Calculated properties

r2SCAN+U run on NiLaTeO6 (space group C2, monoclinic) finished: formation energy = -1.98 eV/atom
DFT-r2SCAN run on OsBaF6 (space group R-3, rhombohedral) finished: formation energy = -2.83 eV/atom
DFT-r2SCAN run on Li12Na2KCsSi4O16 (space group I4/m, tetragonal) finished: formation energy = -2.51 eV/atom
DFT-r2SCAN run on CuNa2F4 (space group P2_1/c, monoclinic) finished: formation energy = -2.51 eV/atom
DFT-r2SCAN run on FeSr2N2 (space group P-1, triclinic) finished: formation energy = -0.74 eV/atom
r2SCAN+U run on MoCaO3 (space group P2_1/c, monoclinic) finished: formation energy = -2.64 eV/atom [lab value: MoCaO3 (Pnma): formation enthalpy = -296 kcal/mol, or -2.57 eV/atom (298 K)]
r2SCAN+rVV10 run on PrRbTe4 (space group P4/nbm, tetragonal) finished: formation energy = -1.15 eV/atom
r2SCAN+rVV10 run on In2Ba5O2 (space group C2/m, monoclinic) finished: formation energy = -1.50 eV/atom
r2SCAN+rVV10 run on AsP5 (space group Cm, monoclinic) finished: formation energy = 0.03 eV/atom
DFT-r2SCAN run on TlPt2S3 (space group P-3m1) finished: formation energy = -0.55 eV/atom
DFT-r2SCAN run on LiAsF6·H2O (space group Imma, orthorhombic) finished: formation energy = -2.17 eV/atom
DFT-r2SCAN run on potassium erbium tungstate (space group C2/c, monoclinic) finished: formation energy = -2.79 eV/atom
r2SCAN+U run on ScCrTeO6 (space group P-31c) finished: formation energy = -2.33 eV/atom
DFT-r2SCAN run on In2MoO6 (space group P42/mnm) finished: formation energy = -1.89 eV/atom
r2SCAN+U run on PtFeSr4O8 (space group Cmmm, orthorhombic) finished: formation energy = -2.36 eV/atom
DFT-r2SCAN run on SrPF7 (space group P-1, triclinic) finished: formation energy = -3.33 eV/atom